Simulation summary

According to DFT-r2SCAN, Si: silicon with 1 B added and 3 Si removed, in charge state −1, structure 15a187 has an E − E$_{start}$ of -1.27 eV.